Computed values

Formula  Space group  System  Theory  Remark  Electron work function [eV]
Mg<sub>7</sub>In<sub>2</sub>Ga<sub>2</sub>(100)  No. 12  3.4 Å slab  rMS-RPBEl  -  3.37
hexagonal ditungsten trinitride  -  2D slab, 1-layer  vdW-DF3-opt2  -  7.24
TiRh<sub>6</sub>Al<sub>5</sub>(010)  No. 65  12.6 Å slab  HSE  -  4.98
Mg5Zn4  I4/mmm  (100) surface, 13.1 Å film  HSEsol  -  3.67
Mg<sub>4</sub>NiCu<sub>2</sub>(0001)  No. 166  21.0 Å slab  r²SCAN  -  3.38
Nb<sub>4</sub>N<sub>5</sub>(100)  No. 87  13.7 Å slab  r²SCAN  doubtful: the cell may not be fully relaxed  3.01
TiCo2Al  -  (100) film, about 9 Å thick (on the ordered crystal's own axes)  HSE  doubtful: the cells may be in different spin or electronic states, so their differences needn't come from the stated change  4.44
BaSbAs(11-20)  No. 156  12.0 Å slab  HSE  -  3.23